Calculated properties

| Formula | Functional | Remark | Result |
|---|---|---|---|
| Cmcm VB(111) on P-3m1 CaMg2As2(10-11) | r2SCAN+rVV10 | - | shortest interatomic distance across the interface 2.21 Å; interfacial dipole energy 1.43 eV |
| Si(001) with a HfSi overlayer, with segregated Mg | r2SCAN with HSE06 band edges | this method failed its lab check | barrier height ΦBn 0.42 eV; barrier height ΦBp 0.70 eV |
| Fdd2 Sr3P4(110) on Fm-3m LiH(100) | r2SCAN+rVV10 | - | work of interfacial separation 0.44 J/m²; shortest interatomic distance across the interface 2.42 Å; interfacial dipole energy -0.13 eV |
| TaAs₂(201̄) [C2/m] covered by Ni₃B(001) [Pnma] | r2SCAN+rVV10 | - | work of interfacial separation 3.16 J/m²; shortest interatomic distance across the interface 2.15 Å; contact potential difference -0.04 eV |
| Pnma GdScO3(001) on Ia-3 La2O3(110) | r2SCAN+rVV10 with HSE06 band edges | 4f levels left out | barrier height for holes going from the film to the substrate -0.21 eV; barrier height for electrons going from the substrate to the film 1.16 eV |
| interface between Sn and amorphous HfSiO₄ | r2SCAN meta-GGA | a learned potential made the glass | Φm of the separated electrode 4.249 eV; W_sep (unrelaxed) 0.261 J/m² |
| ZrN(100) [Fm3̄m] on a GeSe(100) [Pnma] substrate | r2SCAN+rVV10 with HSE06 band edges | this method failed a lab check: a barrier's change between two metals on one substrate | barrier height ΦBn 0.21 eV; barrier height ΦBp 1.12 eV |
| Si(001) with a Zr₃Si₂ overlayer, with segregated Pt | r2SCAN meta-GGA | - | interfacial energy σ 0.38 J/m² |